First-principles data

At the r²SCAN+rVV10 level, CsSeH [P21/m] shows a hole mass (along b) of 0.90 m_e, a hole mass (at 8° from the normal to the ab plane) of 1.1 m_e and a hole mass (at 8° from a) of 1.8 m_e. According to r²SCAN+rVV10, monoclinic I4KSb [C2/m] has a hole mass (at 22° from [101]) of 0.38 m_e, a hole mass (along b) of 1.0 m_e and a hole mass (at 5° from [10−1]) of 4.9 m_e. At the r²SCAN+rVV10 level, monoclinic C7H8O2 [P21/c] shows a hole mass (at 4° from a) of 2.2 m_e, a hole mass (along b) of 2.7 m_e and a hole mass (at 4° from the normal to the ab plane) of 15 m_e. According to DFT (r2SCAN), rhombohedral Al3B4LaO12 [R32] has a hole mass (in the ab plane) of 1.6 m_e and a hole mass (along c) of 5.5 m_e. At the DFT (r2SCAN) level, Sn3(PO4)2 [C2/c] shows a hole mass (at 17° from the normal to the ab plane) of 0.72 m_e, a hole mass (at 17° from a) of 3.6 m_e and a hole mass (along b) of 4.1 m_e. According to r²SCAN+rVV10, triclinic Cl6CuFr [P-1] has a hole mass (at 11° from b) of 2.5 m_e, a hole mass (at 16° from [10−1]) of 3.9 m_e and a hole mass (at 26° from the normal to the bc plane) of 26 m_e. At the DFT (r2SCAN) level, tetragonal Cr2LaNaO8 [I-4m2] shows a hole mass (in the ab plane) of 4.3 m_e and a hole mass (along c) of 9.9 m_e. At the r²SCAN+rVV10 level, orthorhombic AgPuRbS3 [Cmcm] shows a hole mass (along c) of 0.70 m_e and a hole mass (along a) of 3.7 m_e. According to r²SCAN+rVV10, C14H13N2O6V [P-1] has a hole mass (at 14° from b) of 1.2 m_e, a hole mass (at 14° from [10−1]) of 5.8 m_e and a hole mass (at 25° from the normal to the bc plane) of 12 m_e. At the r²SCAN+U level, rhombohedral KNiO9P3 [R3] shows a hole mass (in the ab plane) of 10 m_e and a hole mass (along c) of 14 m_e. At the r²SCAN+rVV10 level, K3NaHf2Se6 [C2/m] shows a hole mass (along a) of 0.49 m_e, a hole mass (along b) of 0.69 m_e and a hole mass (normal to the ab plane) of 4.5 m_e. At the r²SCAN+rVV10 level, monoclinic KNbS4 [C2/c] shows a hole mass (at 11° from c) of 1.9 m_e, a hole mass (along b) of 1.9 m_e and a hole mass (at 11° from the normal to the bc plane) of 3.0 m_e. According to r²SCAN+U, NiTaO4 [P2/c] has a hole mass (along b) of 2.1 m_e, a hole mass (at 17° from [101]) of 3.0 m_e and a hole mass (at 23° from a) of 3.8 m_e. At the DFT (r2SCAN) level, Sr4Ce3PuN8 [R-3m] shows a hole mass (in the ab plane) of 1.0 m_e and a hole mass (along c) of 2.9 m_e. According to DFT (r2SCAN), Ba2TaN3 [Cmcm] has a hole mass (along a) of 2.0 m_e, a hole mass (along c) of 5.9 m_e and a hole mass (along b) of 10 m_e. According to r²SCAN+rVV10, Tl3TmBi2Se6 [C2/m] has a hole mass (at 5° from the normal to the ab plane) of 0.46 m_e, a hole mass (at 5° from a) of 1.0 m_e and a hole mass (along b) of 1.2 m_e.